Formula  Symmetry  Case  Theory  Remark  Result  measured
Ir  Fm-3m, no. 225  cleavage through a sheet of Mn on Ir sites in the (111) plane, 3.91 Mn per nm² or 1 per 4 primitive cells of the plane, neutral cell, cut between atomic planes 2.22 Å apart, with Mn on the relaxed surface after cleaving  r²SCAN  -  work function (of the face with Mn) 5.26 eV  -
Co  Fm-3m, no. 225  (112) surface, unreconstructed, vicinal to (111)  GGA-PBEsol  not checked against measurements  work function 4.66 eV  Co (fcc, Fm-3m): work function 5 eV